Calculated properties

At the DFT (PBEsol) level, trigonal InSc2N3 [No. 164] (+1% biaxial strain parallel to (10-10)) shows a static k value of 50.
According to DFT (PBEsol), hexagonal La2O2S [P-3m1] (+2.4% biaxial strain in the (11-20) plane) has a static k value of 18.
According to DFT (PBEsol), SrCl2 [I41/amd] has a static k value of 5. Measurements on SrCl2 (Fm-3m) find a static permittivity of 9.19 (298 K).
At the DFT (PBE) level, cubic Sn3SiC4 [No. 215] (+2.4% biaxial (001) strain at constant perpendicular cell length) shows a static k value of 14.
According to r²SCAN+D3(BJ)-ATM, hexagonal Ca2H3NO6 [No. 189] has a static k value of 9.
According to DFT (PBE), orthorhombic Ca3AsSb [No. 25] (+2% biaxial (001) strain at constant perpendicular cell length) (remark: doubtful) has a static k value of 12.
At the r²SCAN+D4 level, tetragonal lithium nitride hydride [No. 88] shows a static k value of 11.
At the DFT (PBEsol) level, cubic GaAl3N4 [No. 221] shows a static k value of 23.
According to DFT (PBEsol), Ce2SnO6 [P-3m1] has a static k value of 26.
At the DFT (PBEsol) level, Mg3ZnO4 [Pm-3m] (+1.5% shear strain between [001] and [110]) shows a static k value of 13.
According to DFT (PBEsol), orthorhombic SnGe2SiO8 [No. 65] (-1.5% uniaxial deformation along [100]) has a static k value of 15.
According to DFT (r2SCAN), orthorhombic dilithium metasilicate [No. 36] has a static k value of 6. As measured, it has a static permittivity of 6.7 (1 kHz to 10 MHz).